{"compound": "O-covered Au(111) at a coverage of 13.7 O atoms/nm², starting from the clean surface", "system": "surface unit cell of 0.87 nm²", "method": "r2SCAN+rVV10", "remark": "a rebuilt layer, which a real surface needn't reach", "number of broken back bonds per cell": 25}
{"compound": "Cl-covered Si(111) at 15.6 Cl atoms/nm², starting from the clean (2×2) reconstruction with adatoms and rest atoms", "system": "surface unit cell of 1.53 nm²", "method": "r2SCAN+rVV10", "remark": "a rebuilt layer, which a real surface needn't reach", "number of broken back bonds per cell": 19}
{"compound": "originally adsorbate-free (111) facet of bixbyite Y₂O₃ after an uptake of 9.3 HBr per nm²", "system": "surface unit cell of 1.94 nm²", "method": "r2SCAN+rVV10", "remark": "a rebuilt layer, which a real surface needn't reach", "number of broken back bonds per cell": 18}
{"compound": "initially unpassivated, dimerized germanium (100) in the buckled p(2×2) structure, after adsorbing 0.8 sulfur atoms per nm²", "system": "surface unit cell of 1.28 nm²", "method": "r2SCAN+rVV10", "number of broken back bonds per cell": 0}
{"compound": "hydroxylated (111) surface of MgO bearing 13.1 bridging OH groups per nm², following replacement of 13.1 of these groups per nm² with chlorine", "system": "surface unit cell of 0.92 nm²", "method": "r2SCAN+rVV10", "remark": "a rebuilt layer, which a real surface needn't reach", "number of broken back bonds per cell": 8}
{"compound": "initially bare monoclinic WO3(001), after replacing 3.7 O per nm² by 2 Cl each", "system": "1.08 nm² cell", "method": "r2SCAN+rVV10", "number of broken back bonds per cell": 0}
{"compound": "hydroxylated, reconstructed SrO-terminated (001) surface of tetragonal SrTiO₃, with OH bridging two Sr and lattice OH, after adsorbing 3.3 HCl per nm²", "system": "surface unit cell of 1.21 nm²", "method": "r2SCAN+rVV10", "remark": "a rebuilt layer, which a real surface needn't reach", "number of broken back bonds per cell": 4}
{"compound": "4H polytype SiC(112̄0), adsorbed O coverage 7.5 nm⁻² on the initially clean surface", "system": "surface unit cell of 1.07 nm²", "method": "r2SCAN+rVV10", "remark": "a rebuilt layer, which a real surface needn't reach", "number of broken back bonds per cell": 14}